At the r²SCAN+U level, monoclinic Li2Mn2(PO4)3 [P21/c] shows a density of 3.24 g/cm³ and an energy above competing phases of 8 meV/atom.
At the r²SCAN level, tetragonal ordered Sn0.25Ge0.5Si0.25 [I-42d] shows a density of 4.92 g/cm³, an energy above competing phases of 38 meV/atom and a cohesive energy of 3.88 eV/atom.
At the r²SCAN level, orthorhombic Mn5Ir [Cmmm] shows a density of 9.16 g/cm³, an energy above competing phases of 12 meV/atom, a cohesive energy of 4.10 eV/atom and a states at Fermi level of 0.39 per eV per atom.
At the r²SCAN+rVV10 level, HgSiF6 [R-3] shows a density of 5.93 g/cm³, an energy above competing phases of -30 meV/atom and a cohesive energy of 4.14 eV/atom.
According to r²SCAN+U, RbCrF4 [C2/c] has a density of 4.00 g/cm³ and an energy above competing phases of 1 meV/atom.
According to r²SCAN, YFe6Ga6 [Immm] has a density of 7.57 g/cm³, an energy above competing phases of -4 meV/atom, a cohesive energy of 4.06 eV/atom and a states at Fermi level of 0.42 per eV per atom.
According to r²SCAN+rVV10, orthorhombic Y2TeSe2 [Immm] has a density of 4.86 g/cm³, an energy above competing phases of 14 meV/atom and a cohesive energy of 5.33 eV/atom.
At the r²SCAN level, orthorhombic AcPt2Al [Pnma] shows a density of 12.20 g/cm³, an energy above competing phases of -34 meV/atom, a cohesive energy of 5.84 eV/atom and a states at Fermi level of 0.52 per eV per atom.
At the r²SCAN+rVV10 level, tetragonal Ag3Hg2In3Te8 [P-4] shows a density of 6.40 g/cm³, an energy above competing phases of 2 meV/atom and a cohesive energy of 2.70 eV/atom.
At the r²SCAN level, rhombohedral Ba3Cr2S6 [R-3c] shows a density of 4.48 g/cm³, an energy above competing phases of 26 meV/atom and a cohesive energy of 4.60 eV/atom.
At the r²SCANh level, orthorhombic CrSn7O16 [Immm] shows a density of 6.77 g/cm³ and an energy above competing phases of 29 meV/atom.
At the r²SCAN0 level, Ca26MgO27 [Fm-3m] shows a density of 3.42 g/cm³ and an energy above competing phases of 16 meV/atom.
According to r²SCAN, orthorhombic Zr3S4 [Cmmm] has a density of 4.84 g/cm³, an energy above competing phases of 54 meV/atom, a cohesive energy of 5.94 eV/atom and a states at Fermi level of 0.48 per eV per atom.
According to GGA-PBEsol, rhombohedral V3Cr4 [R3m] has a density of 7.25 g/cm³, an energy above competing phases of 16 meV/atom and a states at Fermi level of 0.60 per eV per atom.
According to r²SCAN+rVV10, trigonal RbK2ScV2O8 [P-3m1] has a density of 3.41 g/cm³, an energy above competing phases of -14 meV/atom and a cohesive energy of 5.64 eV/atom.
At the r²SCAN level, orthorhombic AgCdGaTe3 [C2221] shows a density of 5.79 g/cm³, an energy above competing phases of 8 meV/atom and a cohesive energy of 2.67 eV/atom.
According to HSE06, orthorhombic CaMg28FeCr2O32 [Fmmm] has a density of 3.78 g/cm³ and an energy above competing phases of 59 meV/atom.
According to r²SCAN+rVV10, Ag2ZnSnTe2Se2 [C2] has a density of 5.90 g/cm³, an energy above competing phases of 67 meV/atom and a cohesive energy of 3.04 eV/atom.
According to r²SCAN+U, inverse spinel nickel ferrite [Imma] has a density of 5.34 g/cm³ and an energy above competing phases of -29 meV/atom. As measured, NiFe2O4 (trevorite, spinel, Fd-3m) has a density of 5.165 g/cm³ (natural mineral).
According to r²SCAN+rVV10, monoclinic N2S3O2 [C2/c] has a density of 2.23 g/cm³, an energy above competing phases of 309 meV/atom and a cohesive energy of 3.66 eV/atom.
According to r²SCAN, SrCu3Si2 [P6/mmm] has a density of 5.78 g/cm³, an energy above competing phases of 186 meV/atom, a cohesive energy of 3.95 eV/atom and a states at Fermi level of 0.36 per eV per atom.
At the r²SCAN+rVV10 level, zinc silicate-III shows a density of 4.33 g/cm³, an energy above competing phases of 14 meV/atom and a cohesive energy of 5.07 eV/atom. Measurements on Zn2SiO4 (willemite, R-3) find a density of 4 g/cm³.
According to r²SCAN, orthorhombic Hf5BN4 [Cmcm] has a density of 13.45 g/cm³, an energy above competing phases of 54 meV/atom, a cohesive energy of 7.38 eV/atom and a states at Fermi level of 0.29 per eV per atom.
According to r²SCAN, orthorhombic iron monoboride [Cmcm] has a density of 6.88 g/cm³, an energy above competing phases of -50 meV/atom, a cohesive energy of 5.68 eV/atom and a states at Fermi level of 0.46 per eV per atom. Measurements on FeB (Pnma) find a density of 6.75 g/cm³.
At the r²SCAN level, CdSc2S4 [Fd-3m] shows a density of 3.51 g/cm³, an energy above competing phases of -21 meV/atom and a cohesive energy of 4.81 eV/atom.
At the r²SCAN level, rhombohedral Nb2Ru5Si3 [R-3m] shows a density of 9.31 g/cm³, a cohesive energy of 6.36 eV/atom and a states at Fermi level of 0.58 per eV per atom.
At the r²SCAN+U level, triclinic MgZnNiMnTi4O12 [P1] shows a density of 4.68 g/cm³ and an energy above competing phases of 12 meV/atom.
According to r²SCAN, monoclinic Cu2CdSnTe3S [Cm] has a density of 5.79 g/cm³, an energy above competing phases of 32 meV/atom and a cohesive energy of 3.04 eV/atom.
According to r²SCANh, monoclinic Cr11Si24Te [C2] (no spin) has a density of 5.24 g/cm³.
At the GGA-PBEsol level, tetragonal ZrNi2Si3 [I4/mmm] shows a density of 5.88 g/cm³, an energy above competing phases of -5 meV/atom and a states at Fermi level of 0.36 per eV per atom.
According to r²SCAN, tetragonal YMn2Ga5 [I4/mmm] has a density of 6.81 g/cm³, an energy above competing phases of 54 meV/atom, a cohesive energy of 3.47 eV/atom and a states at Fermi level of 0.27 per eV per atom.
According to r²SCAN, cubic Sc4Rh7Ge6 [Im-3m] has a density of 8.28 g/cm³, an energy above competing phases of -62 meV/atom, a cohesive energy of 5.54 eV/atom and a states at Fermi level of 0.44 per eV per atom. Experimentally, it has a density of 8.269 g/cm³ (U4Re7Si6 type, 293 K).